Calculated properties

At the DFT-r2SCAN level, triclinic La6RhGe2S14 (No. 1) shows a heat of formation of -1.8 eV/atom. At the DFT-r2SCAN level, orthorhombic Y6MgRh2 (No. 71) shows a heat of formation of -0.5 eV/atom. According to DFT-r2SCAN, hexagonal Ti4SnC2P (No. 187) has a heat of formation of -1.0 eV/atom. At the DFT-r2SCAN level, monoclinic AgAu2F8 (No. 5) shows a heat of formation of -1.2 eV/atom. At the r2SCAN+U level, trigonal Rb3Na2PuF9 (No. 164) shows a heat of formation of -3.3 eV/atom. According to DFT-r2SCAN, orthorhombic LaYPd4 (No. 63) has a heat of formation of -0.9 eV/atom. At the r2SCAN+rVV10 level, orthorhombic La10NiSb5 (No. 26) shows a heat of formation of -1.0 eV/atom. According to DFT-r2SCAN, rhombohedral Rb3Y3NpO8 (No. 166) has a heat of formation of -3.1 eV/atom. At the r2SCAN+U+rVV10 level, hexagonal Cs3Fe2Br9 (No. 194) shows a heat of formation of -1.3 eV/atom. At the DFT-r2SCAN level, hexagonal Ti4AuZnN2 (No. 187) shows a heat of formation of -1.2 eV/atom. According to DFT-r2SCAN, MnPd5Cu2 (I4/mmm) has a heat of formation of -0.2 eV/atom. At the DFT-r2SCAN level, monoclinic Na2Sr3CeO6 (No. 12) shows a heat of formation of -2.8 eV/atom. At the DFT-r2SCAN level, cubic NaLiTlSb (No. 216) shows a heat of formation of -0.4 eV/atom. According to r2SCAN+U, monoclinic Rb5Pu2F12 (No. 12) has a heat of formation of -3.5 eV/atom. At the DFT-r2SCAN level, hexagonal Mn3Al9Ge (No. 194) shows a heat of formation of -0.2 eV/atom. According to DFT-r2SCAN, orthorhombic SrCu2Zn (No. 59) has a heat of formation of -0.1 eV/atom. According to DFT-r2SCAN, tetragonal Cs2ReClF5 (No. 107) has a heat of formation of -2.6 eV/atom. At the DFT-r2SCAN level, Sc2MgAg (P4/mmm) shows a heat of formation of -0.1 eV/atom. According to DFT-r2SCAN, orthorhombic V5CoRu6 (No. 65) has a heat of formation of -0.3 eV/atom. At the r2SCAN+rVV10 level, tetragonal Ba2Au4SnSb3 (No. 115) shows a heat of formation of -0.7 eV/atom. According to DFT-r2SCAN, orthorhombic KRhPaS3 (No. 63) has a heat of formation of -1.5 eV/atom. According to DFT-r2SCAN, tetragonal Sr2CuF6 (No. 139) has a heat of formation of -3.4 eV/atom. At the r2SCAN+U level, Ba3ScMo2O9 (Cm) shows a heat of formation of -3.0 eV/atom. According to r2SCAN+rVV10, monoclinic C6H5NO2S3 (No. 14) has a heat of formation of -0.2 eV/atom. At the r2SCAN+U+rVV10 level, monoclinic CsTlMn2Cl6 (No. 15) shows a heat of formation of -1.6 eV/atom. At the r2SCAN+U level, monoclinic Na2Mn(PO4)F (No. 14) shows a heat of formation of -2.6 eV/atom. At the r2SCAN+rVV10 level, tetragonal Ga2TeS2 (No. 109) shows a heat of formation of -0.7 eV/atom. According to r2SCAN+rVV10, monoclinic pentacene (No. 4) has a heat of formation of 0.0 eV/atom. At the DFT-r2SCAN level, Cs4GeO4 (P-1) shows a heat of formation of -1.8 eV/atom. According to DFT-r2SCAN, Y2NiOs3 (R-3m) has a heat of formation of -0.4 eV/atom. According to r2SCAN+rVV10, rhombohedral CsBiZn2Cl8 (No. 148) has a heat of formation of -1.5 eV/atom. At the DFT-r2SCAN level, orthorhombic ZnIn3 (No. 62) shows a heat of formation of 0.0 eV/atom.